Within evGW0@r²SCAN, In3GaAl2Sb6 (space group Pm, #6) is found to have a calculated band gap E_g of 0.9 eV.
Within DFT-PBEsol, Ba2CoOsO6 (space group I4/mmm, #139) (remark: not the ground state) is found to have a volume of 13 Å³/atom.
KPbTa2O6 (space group Fm-3m, #225) (+2% uniaxial deformation along [110]) was studied in DFT-PBEsol, where its volume equals 13 Å³/atom.
Within DFT (LDA), TiMo2 (space group P63/mmc, #194) is found to have a calculated band gap E_g of 0.0 eV.
ZrFeSi (space group P4/nmm, #129) (constrained to the LuFeSi lattice) was studied in optB88-vdW, where its density of states N(E) averaged over approximately E_F ± 0.2 eV equals 0.427 states/eV per atom.
Within WC, AlYZn2 (space group Fm-3m, #225) is found to have a volume of 18 Å³/atom.
Within PET-OMat-S (machine-learned potential), MoMnGe (space group P-62m, #189) (remark: doubtful: it relaxed to a cell whose proportions differ from the given one's by over 8%) is found to have an elastic stiffness c44 of 104.2 GPa, a Poisson's ratio (Voigt–Reuss–Hill average) of 0.260, a polycrystalline P-wave velocity of 4.422 km s⁻¹, an isotropic aggregate V_S of 2.518 km s⁻¹ and an elastic-constant Debye temperature T_D of 344.7 K.
Within DFT-PBEsol, HfZrMo4O16 (space group C2, #5) ((001)-plane biaxial strain: +1%) is found to have a median energy of optical excitations of 6.368 eV, a strain energy of 1.279 meV/atom and an average in-plane stress (σ_xx + σ_yy)/2 (tensile > 0) of 1.886 GPa.
Li3N (space group Cmcm, #63) was studied in DFT-HSE06, where its calculated band gap E_g equals 2.3 eV. When Li3N (P6/mmm) is measured, the band gap is 2.2 eV (300 K).
Within DFT-PBEsol, lapieite (CuNiSbS3) is found to have a volume of 18 Å³/atom.
Within DFT-PBEsol, Ta4NbC5 (space group I4/m, #87) is found to have a calculated band gap E_g of 0.0 eV.
Within SevenNet-0 (machine-learned potential), TaAl2O4 (space group Imma, #74) is found to have a volume of 11 Å³/atom.
Within DFT (LDA), CrCo2Ni9 (space group P4/mmm, #123) is found to have an orbital magnetic moment of the most magnetic element of 0.112 μ_B, a Poisson's ratio (Voigt–Reuss–Hill average) of 0.300, a polycrystalline P-wave velocity of 6.579 km s⁻¹, an isotropic aggregate V_S of 3.515 km s⁻¹ and an elastic-constant Debye temperature T_D of 540.6 K.
Within mBEEF, SrMgCoGa2 (space group P4/mmm, #123) (spin polarisation off) (remark: doubtful: it includes the strain energy of another functional's geometry) is found to have a total energy with respect to the ferromagnetically initialised solution of 59.98 meV per Co atom.
Within PET-MAD-S 1.6+D3(BJ) (machine-learned potential), Zr2TiS4Se2 (space group P3m1) is found to have a volume of 22 Å³/atom.
Within DFT-PBEsol, FeCo5Ga2 (space group I4/mmm, #139) is found to have a volume of 11 Å³/atom.
alpha-alane (AlH3) (external pressure of 10 GPa) was studied in DFT (LDA), where its electron band mass equals 0.33 m0.
Within PET-OMAD-S (machine-learned potential), La5ScAs6 (space group C2/m) is found to have a lowest zone-centre optic mode frequency (negative when imaginary) of 60.58 cm^-1.
Ti2Ir2Co2MgGa (space group P-4m2, #115) was studied in DFT-PBEsol, where its lowest zone-centre optic mode frequency (negative when imaginary) equals 104.2 cm^-1.
Within rMS-RPBEl, OsS2I12 (space group C2/m, #12) (remark: doubtful: it includes the strain energy of another functional's geometry) is found to have an E_f of 0.2 eV per atom.
CsFe2Bi2 (space group I4/mmm, #139) was studied in DFT-r2SCAN (remark: without LO-TO splitting), where its maximum zone-center phonon frequency (no LO-TO splitting) equals 199 cm^-1.
NbV5 (space group P-3m1) (+2% uniaxial strain along [0001]) was studied in DFT-HSE06, where its calculated band gap E_g equals 0.0 eV.
Within MACE-MPA-0 (machine-learned potential), Sr2RuAlO6 (space group Fm-3m, #225) ((001)-plane biaxial strain: +2%) (remark: not the ground state) is found to have a volume of 12 Å³/atom.
Within RPA@r²SCAN, LaTi2B2 (space group I4/mmm) is found to have an E_f of -0.1 eV per atom.
Ga4AlAs2Sb3 (space group Imm2, #44) was studied in DFT-r2SCAN, where its E_f equals -0.3 eV per atom.
Within TM, Hf3TaMn4 (space group P4/mmm, #123) is found to have a calculated band gap E_g of 0.0 eV.
Within DFT-r2SCAN, Ru3NiAl4 (space group Cmmm, #65) (uniaxial ε_[001] = +1.6%, ε_⊥ = 0) is found to have an avg. NN distance r_NN of 2.551 Å, a shortest bond length from Ni to its first coordination sphere of 2.592 Å and a longest center-to-vertex distance in the Ni coordination polyhedron of 3.049 Å.
Ti2CoPd2Si4 (space group P-3m1, #164) (constrained to the Ti2CoNi2Si4 lattice) was studied in DFT-r2SCAN, where its avg. NN distance r_NN equals 2.325 Å and its mean bond length between the Pd site and its 8 nearest neighbours equals 2.414 Å.
TlSnSbBr6 (space group P312, #149) was studied in DFT (LDA), where its calculated band gap E_g equals 2.0 eV.
Ti4CoNi3 (space group P-1) (P-1 order with 38% unlike pairs) was studied in r²SCAN+rVV10, where its E_f equals -0.4 eV per atom.
CaPb2S3 (space group I4/mmm, #139) was studied in DFT-HSE06, where its volume equals 26 Å³/atom.
Within HSE06+D3, C3H5N9 (space group P-1, #2) (+2% biaxial strain in (001), no Poisson relaxation) is found to have a calculated E_g (direct) of 4.880 eV, a strain energy of 0.642 meV/atom and an average in-plane stress (σ_xx + σ_yy)/2 (tensile > 0) of 1.013 GPa.